one Si atom on free-standing monolayer hexagonal BN containing one divacancy | RPBE-D3(0) on r²SCAN+rVV10 geometries (remark: barely checked against measurements; bonds of the sheet break open) | energy relative to an adatom on the pristine sheet (at its deepest site) -7.64 eV
Hf–O bond cleavage by HF in the hafnium silicate cluster model HfF3-OSi(OH)3 in aqueous solution, 3 further explicit waters, etchant at 1 mol/L, a path on which the metal first binds the new group | ωB97M-V/SMD//B3LYP-D4 (remark: this method missed its lab check; the change with temperature is unreliable; the metal has fewer neighbors than in many solids, so may react far more easily than its film; the metal may hold too few waters; ωB97M-V's barriers on metals are below measured ones; forms with a further bridge, which can be much lower, were left out) | Gibbs energy barrier at 80 °C (largest rise from the reactants or any minimum reached first) 30.8 kJ/mol | log10 of the Eyring rate per bond in s⁻¹ (80 °C, 1 mol/L of etchant) 8.3
SiH2CH3 adsorbed on Si-terminated Mo3Si(110) precovered with 17.0 O per nm², 1.35 nm² cell | rev-vdW-DF2 (remark: the surface itself rearranges; the layer rearranges into a lower form than its reference; the layer has a lower arrangement that the search missed; the search may have missed a lower arrangement of the layer; may include a further rebuilding of the surface) | shortest bond from adsorbate Si to surface Si 2.35 Å | C-H bond length within the adsorbate 1.10 Å | C-Si bond length within the adsorbate 1.87 Å | longest Si-H bond length within the adsorbate 1.50 Å
2H-MoS2 (P63/mmc) with Te on 2.08% of the S sites (7.7×10²⁰ cm⁻³), bulk layered crystal, periodic array of neutral dopants, at the undoped r2SCAN+rVV10 lattice, no spin-orbit coupling | HSE06 on r²SCAN+rVV10 geometries (remark: not checked against measurements) | number of free carriers per dopant in the host's bands 0.00 | calculated band gap of the undoped host 1.489 eV | calculated gap between the doped cell's filled and empty bands (at the sampled k-points) 1.420 eV
low quartz (SiO2), Ga–B complex (Ga_Si–B_Si), in its lowest form at each charge | DD-r²SCAN (remark: the supercell may bias an open shell's anisotropy; not checked against measurements) | slope of the formation energy with tensile biaxial strain in the (001) plane (charge -1, Fermi level at the valence band top) 2 meV/% | slope of the formation energy with tensile strain under uniaxial stress along [100] (charge -1, Fermi level at the valence band top, minimum over orientations) -25 meV/% | slope of the formation energy with tensile strain under uniaxial stress along [100] (charge -1, Fermi level at the valence band top, maximum over orientations) 32 meV/%
bond scission in SiHBr2* yielding SiHBr* + Br* on hexagonal MoSi2(10-11) terminated by Si atoms | RPBE//rev-vdW-DF2 (remark: not checked against measurements; the surface itself rearranges; a bond is so stretched that an adsorbate may be little more than its pieces) | reaction energy (each species adsorbed separately) -0.60 eV
Ir [Fm-3m], randomly placed Hf atoms on Ir sites, 12.0 per 100 lattice sites | r²SCAN on PBEsol geometries | rough share of the projected density of states at the Fermi level (on Ir) 96 % | rough share of the projected density of states at the Fermi level (on Hf) 4 %
alpha-Al2O3 [R-3c], Pt-on-Al substitution, charge -1, spin 1, about C3 symmetry, nucleus: O with 3 Al at 1.79 to 1.92 Å and 1 Pt at 2.09 Å, 2.09 Å from the atom with the most spin, mean of 3 alike | HSE06 hybrid DFT | net p spin on the atom (in its PAW sphere) 0.075 electrons
Ga-Zn-O in the amorphous phase (Ga:Zn at. ratio 2:1), O atom (bonded to 3 Ga at 1.87 to 1.96 Å), defect-free, quenched sample 4 | LAK on r²SCAN geometries (remark: such values missed their lab check; a learned potential made the glass) | quadrupole coupling C_Q of ¹⁷O 4.97 MHz
MoOF4 adsorbed on Mo(110) precovered with 14.3 Zn per nm², 1.12 nm² cell | optB88-vdW//rev-vdW-DF2 (remark: the same calculation in rev-vdW-DF2 missed its lab check on clean surfaces; it may split as it lands; it binds differently on the clean surface) | change in adsorption energy from the clean surface (positive if weaker) 2.30 eV
amorphous Al2O3 on amorphous InGaZnO4, In atom (bonded to 5 O at 2.11 to 2.47 Å and 1 N at 2.17 Å; bonded to the added N; 0.6 Å into the amorphous Al2O3 from the interface) at an O vacancy with added N (charge +4; spin moment 1 μB; 1.5 Å into the amorphous Al2O3 from the interface) in a stack | PBEsol ΔSCF on HSE06 geometries (remark: atoms' shifts narrowly missed their lab check; one small model of the interface; includes a wider rearrangement of the stack; an unsure alignment; atoms move off their sites) | initial-state part of the In 3d shift (relative to the same atom without the defect) 0.67 eV | final-state (screening) part of the In 3d shift (relative to the same atom without the defect) -0.16 eV
gas-phase dissociative ionization e⁻ + AsCl2(OiPr) → AsCl(OiPr)⁺ + Cl + 2 e⁻ | r²SCAN-D4//ωB97X-D3(BJ) (remark: not checked against measurements) | thermochemical threshold energy at 0 K 10.91 eV